When YSc2InN4 (space group P4/mmm) (+2% biaxial strain in the (001) plane) is calculated with hybrid DFT (HSE06), the computed band gap is 1.01 eV.
We ran hybrid DFT (HSE06) on LiLu2TaO6 (space group P2_1/c, monoclinic) (using the LiLa2TaO6 cell parameters) and found that its computed band gap is 5.53 eV.
When AgAuZnGeTe4 (space group I-4, tetragonal) is calculated with hybrid DFT (HSE06), the computed band gap is 0.45 eV.
We ran hybrid DFT (HSE06) on In2SeBr4 (space group I4/mmm, tetragonal) and found that its computed band gap is 1.98 eV.
We ran HISS on CuSiSbS (space group R3m, rhombohedral) (using the CuSiAsS cell parameters) and found that its computed band gap is 1.13 eV.
We ran PBEsol+DMFT on VAu7 (space group Fm-3m, cubic) (using the VRh7 cell parameters) and found that its computed band gap is 0.00 eV.
We ran AM05 on BiSbGeO5 (space group Cm, monoclinic) and found that its computed band gap is 2.37 eV.
We ran DFT (LDA) on C54 TiSi2 (space group Fddd) (+0.8% biaxial strain in the (100) plane) and found that its computed band gap is 0.00 eV. As measured, unstrained TiSi2 (face-centred orthorhombic, Fddd) has a band gap of 0 eV (a metal, no gap).